lanthanum hexaboride (space group Pm-3m) (pressurized to 10 GPa) was studied in r²SCAN, where its near-Fermi-level density of states (DOS, window half-width ≈ 0.2 eV) equals 0.116 states/eV per atom.